Calculated properties

* Zr6InC [R-3]: r²SCAN spontaneous magnetization 0.073 T, spin polarization at E_F 12 %
* Ca3Ag2Ge4 [C2/m]: r²SCAN wavelength of the dip in R(λ) 520 nm, dip reflectivity R_dip 41 %
* Rb2TcBrCl5 [I4mm]: HSE calculated direct band gap 3.15 eV
* ZnGa4As4S [R3m]: r²SCAN single-crystal elastic constant C11 142 GPa, single-crystal elastic constant C12 42.4 GPa, single-crystal elastic constant C13 33.7 GPa, single-crystal elastic constant C33 150 GPa, single-crystal elastic constant C44 39.3 GPa, single-crystal elastic constant C14 -12.5 GPa
* Mn2ScS4 [P4_1]: r²SCAN E_form -1.40 eV atom⁻¹
* hexagonal Na3P [P63/mmc]: r²SCAN electron band mass 0.15 m_0
* Ca3Pt2Ge4 [C2/m]: r²SCAN imaginary part of the interband dielectric function at 3 eV 12, imaginary part of the interband dielectric function at 5 eV 6.1
* YCoGa4 [Cmcm]: r²SCAN imaginary part of the interband dielectric function at 3 eV 19, imaginary part of the interband dielectric function at 5 eV 8.9
* RuOF2 [Pca2_1]: r²SCAN+rVV10 principal component of the electric field gradient at the ruthenium site 9.06 ×10²¹ V/m², quadrupole asymmetry parameter for ruthenium 0.27, modulus of the ruthenium nuclear quadrupole coupling e²Qq/h 101 MHz, highest Ru NQR frequency 29.8 MHz, principal component of the electric field gradient at the oxygen site -6.64 ×10²¹ V/m², quadrupole asymmetry parameter for oxygen 0.46
* Sr2YMn2AlO7 [Ima2]: r²SCAN+U mean atoms-in-molecules (AIM) charge on Sr 1.59 e, mean atoms-in-molecules (AIM) charge on Y 2.19 e, mean atoms-in-molecules (AIM) charge on Mn 1.43 e, mean atoms-in-molecules (AIM) charge on Al 2.55 e, mean atoms-in-molecules (AIM) charge on O -1.54 e
* Na4CdP2 [R-3m]: r²SCAN+rVV10 single-crystal elastic constant C11 51.0 GPa, single-crystal elastic constant C12 12.7 GPa, single-crystal elastic constant C13 11.3 GPa, single-crystal elastic constant C33 69.2 GPa, single-crystal elastic constant C44 7.5 GPa, single-crystal elastic constant C14 -2.9 GPa
* Sr3Au4In7 [C2/m]: r²SCAN DOS(E_F) (with SOC) 0.40 per eV per atom